* Ge3C2 (I-4m2), neutral Ge vacancy (site 4 of 4), 50-atom cell, Ge-rich: HSE06 (remark: doubtful: it includes the strain energy of another functional's geometry) ΔEf -4.67 eV